[MoF₂(H₂O)₄]⁺ in aqueous solution, octahedral, S = 3/2; B3LYP-D4/C-PCM with no outer waters; highest harmonic wavenumber: 3802 cm-1
[Ga(CHO₂)(H₂O)₅]2+ cation in aqueous media, octahedral, singlet, ligand bound by 1 carboxyl O; ligand, in any protonation state: formate; B3LYP-D4/C-PCM with no outer waters; highest harmonic wavenumber: 3790 cm-1